Calculated properties

TaFePt2 (space group I4/mmm)
functional: HSE06 hybrid DFT
density of states within about 0.2 eV of the Fermi energy: 0.279 states/eV per atom
spin polarization ratio near the Fermi energy: -48.92 %
maximum local spin moment: 3.187 Bohr magnetons

tetragonal Y4AuAl3(110) (space group P4/mmm), 12.6-Å-thick slab
functional: DFT (PBEsol)
density of states within about 0.2 eV of the Fermi energy: 0.650 states/eV per atom

tetragonal Au4InSnSb2(100) (space group I4/mmm), 11.3-Å-thick slab
functional: DFT (PBEsol)
remark: doubtful
density of states within about 0.2 eV of the Fermi energy: 0.458 states/eV per atom

orthorhombic Y6Au5Sn(010) (space group Cmmm), 22.8-Å-thick slab
functional: HSE06 hybrid DFT
density of states within about 0.2 eV of the Fermi energy: 0.483 states/eV per atom

orthorhombic TiV3(001) (space group Cmcm), 4.2-Å-thick slab
functional: HSEsol
density of states within about 0.2 eV of the Fermi energy: 0.566 states/eV per atom

orthorhombic ScZr2Bi(010) (space group Cmcm), 10.4-Å-thick slab
functional: DFT (PBEsol)
density of states within about 0.2 eV of the Fermi energy: 1.227 states/eV per atom

trigonal NiRhF6(11-20) (space group P312), 9.5-Å-thick slab
functional: DFT (PBEsol)
density of states within about 0.2 eV of the Fermi energy: 0.668 states/eV per atom
spin polarization ratio near the Fermi energy: -70.41 %
maximum local spin moment: 1.767 Bohr magnetons

PtPd2Cu (space group Cmcm), (010) surface, 7.7 Å film
functional: r2SCAN+rVV10
remark: doubtful
density of states within about 0.2 eV of the Fermi energy: 1.338 states/eV per atom

Ni2AuIn4, (10-11) film, thickness: approx. 7 Å, indexing: ordered cell, substitution: Bi for outermost In
functional: DFT (PBEsol)
density of states within about 0.2 eV of the Fermi energy: 0.583 states/eV per atom

SrNi2Ge2 (space group I4/mmm), (101) surface, 11.5 Å film
functional: r2SCAN+rVV10
density of states within about 0.2 eV of the Fermi energy: 0.630 states/eV per atom

Pt4In, (100) film, approx. thickness: 9 Å, orientation: {310} (parent cubic basis), substitution: Pd for outermost Pt
functional: DFT (PBEsol)
density of states within about 0.2 eV of the Fermi energy: 0.854 states/eV per atom

hexagonal plutonium sesquioxide(0001), 11.7-Å-thick slab
functional: DFT (PBEsol)
remark: doubtful
density of states within about 0.2 eV of the Fermi energy: 1.836 states/eV per atom
spin polarization ratio near the Fermi energy: 100 %

CaYRhGa (space group Amm2), (010) surface, 6.0 Å film
functional: BEEF-vdW
density of states within about 0.2 eV of the Fermi energy: 0.918 states/eV per atom

tetragonal HfTiTaPd(110) (space group P4mm), 4.6-Å-thick slab
functional: r2SCAN meta-GGA
density of states within about 0.2 eV of the Fermi energy: 1.126 states/eV per atom

tetragonal BaIrSnGe(100) (space group P4/nmm), 10.5-Å-thick slab
functional: r2SCAN meta-GGA
density of states within about 0.2 eV of the Fermi energy: 0.422 states/eV per atom

tetragonal Ta4Rh (space group I4/m)
functional: HSE12+SOC
density of states within about 0.2 eV of the Fermi energy: 0.453 states/eV per atom

monoclinic Hf4Zr2CN5(010) (space group C2/m), 9.6-Å-thick slab
functional: r2SCAN meta-GGA
density of states within about 0.2 eV of the Fermi energy: 0.367 states/eV per atom

hexagonal Hf3PtAl3Ge2(10-10) (space group P-62m), 11.7-Å-thick slab
functional: DFT (PBEsol)
density of states within about 0.2 eV of the Fermi energy: 0.556 states/eV per atom

WMo2Al8 (space group C2/m), (100) surface, 9.0 Å film
functional: r2SCAN+SOC
density of states within about 0.2 eV of the Fermi energy: 0.542 states/eV per atom

Pt (space group Fm-3m), (110) surface, 9.7 Å film
functional: r2SCAN meta-GGA
density of states within about 0.2 eV of the Fermi energy: 1.707 states/eV per atom

tetragonal ScZrZn2 (space group P4/mmm)
functional: DFT (PBEsol)
density of states within about 0.2 eV of the Fermi energy: 0.908 states/eV per atom
average vF: 2.145 10⁵ m/s
polycrystalline shear modulus in the Voigt-Reuss-Hill approximation: 42.63 GPa
isotropic Young's modulus in the Voigt–Reuss–Hill (VRH) scheme: 111.8 GPa
C11: 125.6 GPa
C12: 83.87 GPa

cubic TiTaNbIr (space group F-43m)
functional: BLYP
density of states within about 0.2 eV of the Fermi energy: 0.776 states/eV per atom
average vF: 3.865 10⁵ m/s

trigonal Co6PdNi(11-20) (space group P3m1), 6.3-Å-thick slab
functional: r2SCAN+rVV10
density of states within about 0.2 eV of the Fermi energy: 0.813 states/eV per atom
spin polarization ratio near the Fermi energy: -66.24 %
maximum local spin moment: 2.199 Bohr magnetons

Co4Ni5 (space group I4/mmm)
functional: HISS
density of states within about 0.2 eV of the Fermi energy: 0.234 states/eV per atom
spin polarization ratio near the Fermi energy: -21.60 %
maximum local spin moment: 1.910 Bohr magnetons

orthorhombic IrIn3 (space group Cmcm)
functional: optB88-vdW
density of states within about 0.2 eV of the Fermi energy: 0.392 states/eV per atom

cubic ScAuAgGa (space group F-43m)
functional: r2SCAN meta-GGA
density of states within about 0.2 eV of the Fermi energy: 0.350 states/eV per atom
average vF: 6.770 10⁵ m/s

tetragonal MgHf4N5 (space group I4/m)
functional: HSE12s
density of states within about 0.2 eV of the Fermi energy: 0.178 states/eV per atom

orthorhombic Cs2PdAuO4(010) (space group Amm2), 5.2-Å-thick slab
functional: r2SCAN meta-GGA
density of states within about 0.2 eV of the Fermi energy: 0.723 states/eV per atom

orthorhombic NbCoAs(010) (space group Pnma), 7.4-Å-thick slab
functional: vdW-DF2
density of states within about 0.2 eV of the Fermi energy: 1.047 states/eV per atom

rhombohedral MgRh4Zn3 (space group R-3m)
functional: HSE06 hybrid DFT
density of states within about 0.2 eV of the Fermi energy: 0.359 states/eV per atom

tetragonal CaHfIr(100) (space group P4/nmm), 4.5-Å-thick slab
functional: r2SCAN+SOC
remark: doubtful
density of states within about 0.2 eV of the Fermi energy: 0.809 states/eV per atom

YSi2 (space group P6/mmm), (10-11) surface, 10.4 Å film
functional: MS-PBEl
density of states within about 0.2 eV of the Fermi energy: 0.425 states/eV per atom